HSE06 run on Sc₆PtSe₂ (space group P6̄2m), (101̄0) surface, slab thickness = 19.4 Å finished: density of states N(E) averaged over approximately EF ± 0.2 eV = 0.754 states/eV per atom
r²SCAN run on Hf₂Zn₃Ga (space group Pmm2), Zn-site Al (next to 2 Ga and 1 Zn), substitution level 1/18 finished: density of states N(E) averaged over approximately EF ± 0.4 eV = 0.384 states/eV per atom
GGA-PBEsol run on BeZnS2 (space group Pmn21), (010) surface, 21.7 Å film finished: valence band maximum below the vacuum level = 5.98 eV
r²SCAN run on Fe₃Pt₅ (space group P2/m), Pt-site Al (site 4 of 4), substitution level 1/20 finished: density of states N(E) averaged over approximately EF ± 0.4 eV = 0.599 states/eV per atom, spin polarization near EF = 2.73 %, total spin moment per cell = 0.683 μ_B, largest local magnetic moment (spin contribution) = 3.398 μ_B
r²SCAN run on Cu₂HfS₂Se (space group P1̄), Se-site P, substitution level 1/4 finished: energy of substitution = 1.04 eV
GGA-PBEsol run on Mg3ZnSe4 (space group P-43m) finished: single-crystal elastic constant C44 = 24.59 GPa, Poisson's ratio (Voigt–Reuss–Hill average) = 0.349
SevenNet-0 (machine-learned potential) run on MgCu2SiS4 (space group Pmn21), Sb substituting for Mg, 1 in 4 finished: energy of substitution = 3.04 eV
r²SCAN+SOC run on Sc₃Cu₂Zn₃ (space group P6̄2m) finished: density of states N(E) averaged over approximately EF ± 0.4 eV = 0.739 states/eV per atom
HISS run on CaVGe₃ (space group P6₃/mmc), (112̄0) surface, slab thickness = 12.3 Å finished: density of states N(E) averaged over approximately EF ± 0.2 eV = 0.326 states/eV per atom
r²SCAN run on MgCd5S2Te4 (space group P1), neutral Mg-on-Cd antisite (site 3 of 5), 24-atom cell, from the pure elements finished: defect formation enthalpy ΔHf = -1.16 eV
revTPSS run on La₂STe₂ (space group Cmc2₁), (110) surface, slab thickness = 8.7 Å finished: EA = 3.69 eV
r²SCAN0 run on YAgSeTe (space group C2/m) finished: calculated electronic band gap = 3.20 eV
r²SCAN run on SrMgAg2Zn2 (space group P-3m1), (11-20) surface, 9.0 Å film finished: ⟨dNN⟩ = 2.781 angstrom, extent of the slab's atomic coordinates along the surface normal = 6.765 angstrom, minimum atomic pair distance r_min = 2.596 angstrom
PET-OMAD-S (machine-learned potential) run on Cu₈Sn (space group I4/mmm), (001) surface, slab thickness = 7.4 Å finished: surface energy per unit area = 1.50 J m-2
EV93 run on CsAuTe (space group Pmma), (001) surface, 21.8 Å film finished: valence band maximum below the vacuum level = 3.07 eV
HSE06 run on ScHfIrCu (space group F4̄3m) finished: density of states N(E) averaged over approximately EF ± 0.4 eV = 0.499 states/eV per atom
rMS-RPBEl run on Y₂NiAl₈ (space group P4/mmm), neutral Al vacancy (site 3 of 3), 33-atom simulation cell, with respect to the elemental phases (remark: doubtful: it includes the strain energy of another functional's geometry) finished: defect formation enthalpy ΔHf = 1.55 eV
r²SCAN+D3(BJ) run on Ca₂NH (space group Fd3̄m), (001) surface, slab thickness = 12.5 Å finished: calculated direct band gap = 1.828 eV
SevenNet-l3i5 (machine-learned potential) run on MnAl₅ (space group P2₁/m), neutral Al self-interstitial, 36-atom host supercell, Al-rich regime (remark: doubtful: it relaxed to a cell whose proportions differ from the given one's by over 8%) finished: defect formation enthalpy ΔHf = 1.89 eV
GGA-PBEsol run on Sc₃MnS₆ (space group R3), Sc-site Hf (site 1 of 3), substitution level 1/9 finished: energy of substitution = 0.23 eV
BEEF-vdW run on Rh₄Co (space group I4/m) finished: density of states N(E) averaged over approximately EF ± 0.4 eV = 1.417 states/eV per atom, spin polarization near EF = -3.26 %, largest local magnetic moment (spin contribution) = 1.659 μ_B
r²SCAN+D3(BJ) run on Mg9Si5 (space group P63/m), Ru substituting for Si (site 1 of 3), 1 in 10 finished: density of states N(E) averaged over approximately EF ± 0.4 eV = 0.288 states/eV per atom
SG4 run on NaCdAs (space group Pnma), (001) surface, slab thickness = 4.0 Å finished: valence band maximum below the vacuum level = 3.14 eV
GGA-PBEsol run on MgGa₅O₈ (space group F4̄3m), O-site N (next to 4 Ga), 6.25% N doping finished: density of states N(E) averaged over approximately EF ± 0.4 eV = 0.051 states/eV per atom